{"compound": "NaGe2VO6", "space_group": "C2/c", "method": "r2SCAN+U", "bulk modulus B [GPa]": 98}
{"compound": "Cs2LaCuCl6", "space_group": "Fm-3m", "method": "r2SCAN+rVV10", "Cs 5p PDOS per atom integrated over occupied states": 6.0, "cesium 5p band centre (filled states only, valence band top at zero) [eV]": -8.70, "La 5d PDOS per atom integrated over occupied states": 1.7, "La 4f PDOS per atom integrated over occupied states": 0.2, "lanthanum 4f band centre (filled states only, valence band top at zero) [eV]": -3.25, "Cu 3d PDOS per atom integrated over occupied states": 9.9}
{"compound": "La2CoNiSn4", "space_group": "Amm2", "method": "r2SCAN meta-GGA", "formation enthalpy [eV per atom]": -0.6}
{"compound": "La2AuO4", "space_group": "Cmce", "method": "r2SCAN meta-GGA", "CIELAB lightness L*": 44, "a* (CIELAB colour)": 5, "color parameter b*": -2, "CIELAB chroma C*": 6}
{"compound": "Y8CN3S3", "space_group": "R-3m", "method": "r2SCAN meta-GGA", "imaginary part of the dielectric constant due to interband transitions at 3 eV": 2.7, "imaginary part of the dielectric constant due to interband transitions at 5 eV": 4.6}
{"compound": "Y3Mn2Ru4", "space_group": "P-1", "method": "r2SCAN meta-GGA", "Y 4d PDOS per atom integrated over occupied states": 2.1, "normalized first moment of the occupied Y 4d projected density of states about E_F [eV]": -2.09, "Mn 3d PDOS per atom integrated over occupied states": 5.5, "normalized first moment of the occupied Mn 3d projected density of states about E_F [eV]": -2.90, "Ru 4d PDOS per atom integrated over occupied states": 7.4, "normalized first moment of the occupied Ru 4d projected density of states about E_F [eV]": -2.23}
{"compound": "Ba4TiRu3O12", "space_group": "R-3m", "system": "99Ru Mössbauer spectrum", "method": "r2SCAN meta-GGA", "⟨δ⟩ relative to Ru metal [mm/s]": -0.25}
{"compound": "Ti3Nb", "space_group": "I4/mmm", "method": "r2SCAN meta-GGA", "mean Bader basin volume V_Bader of Ti [Å^3]": 14.6, "mean Bader basin volume V_Bader of Nb [Å^3]": 26.5}
{"compound": "Na5CoO4", "space_group": "Pbca", "method": "r2SCAN+U", "Co 3d PDOS per atom integrated over occupied states": 6.9, "cobalt 3d band centre (filled states only, valence band top at zero) [eV]": -4.40, "O 2p PDOS per atom integrated over occupied states": 5.3, "oxygen 2p band centre (filled states only, valence band top at zero) [eV]": -2.12}
{"compound": "Ti8Al4CO3", "space_group": "P-3m1", "method": "r2SCAN meta-GGA", "unscreened free-electron (Drude) plasma energy [eV]": 2.48, "lowest of the three principal unscreened plasma energies [eV]": 1.21, "lowest plasmon energy ħω_pl [eV]": 15.92, "solar-weighted absorptance of an optically thick sample [%]": 46, "daylight transmittance of a 10 nm film [%]": 23, "width of the energy range where the principal components of Re ε differ in sign [eV]": 0.00}
{"compound": "Y4AsS3", "space_group": "I4/mmm", "method": "r2SCAN meta-GGA", "ε′(633 nm)": -3.2, "imaginary part of the dielectric constant at a wavelength of 633 nm": 1.3}
{"compound": "alpha-CdIn2Se4", "method": "HSE06 hybrid DFT", "theoretical bandgap energy [eV]": 1.8, "expt.": "band gap 1.51 eV (α, 300 K, indirect, absorption)"}